First-principles data

crystal & symmetry & method & result \\
\hline
PdSnF$_{6}$ & R-3, rhombohedral & HSE06 & calculated band gap 4.20 eV \\
LiCmTiO$_{4}$ & P4/nmm, tetragonal & r2SCAN & calculated band gap with spin-orbit coupling 1.57 eV \\
BaSr$_{9}$Ca$_{2}$ & P4/mmm, tetragonal & r2SCAN & volume 55.6 Å³ per atom \\
MgAu$_{11}$ & Cmmm, orthorhombic & r2SCAN & interband ε2 (3 eV) 8.7; interband ε2 (5 eV) 4.5 \\
NdH2I & R-3m & r²SCAN+rVV10 & mean Bader basin volume (Nd) 18.5 Å³; mean Bader basin volume (H) 8.9 Å³; mean Bader basin volume (I) 41.5 Å³ \\
SrCaAu$_{2}$Sb$_{2}$ & P-3m1, trigonal & r²SCAN+rVV10 & field gradient Vzz (Sr) 0.57 ×10²¹ V/m²; field gradient's asymmetry (Sr) 0.00; quadrupole coupling size (Sr) 4.22 MHz; highest NQR line (Sr) 0.704 MHz; field gradient Vzz (Ca) 0.21 ×10²¹ V/m²; field gradient's asymmetry (Ca) 0.00 \\
L10 FeNi & P4/mmm & r2SCAN & resistivity times mean free path along worst axis 7.44 ×10⁻¹⁶ Ω m²; spin polarisation of current 38 % \\
BiSb$_{3}$O$_{9}$ & P2$_{1}$/m, monoclinic & r²SCAN shifted to the HSE06 gap & refractive index at 589 nm (at 17° from c) 2.08; refractive index at 589 nm (along b) 2.13; refractive index at 589 nm (at 21° from a) 2.17 \\
Cr$_{2}$CoNi & Pmmm, orthorhombic & r2SCAN & Curie Weiss temperature -2260 K \\
CsBe$_{2}$AcF$_{8}$ & R-3, rhombohedral & r2SCAN & mean Bader basin volume (Cs) 35.8 Å³; mean Bader basin volume (Be) 1.3 Å³; mean Bader basin volume (Ac) 22.6 Å³; mean Bader basin volume (F) 16.7 Å³ \\
RbCe2Br6 & C2/c & r²SCAN+U & distance to the next valence band of its spin 0.00 eV \\
SnTeSe4 & P2/m & r²SCAN+rVV10 & bulk modulus 29 GPa \\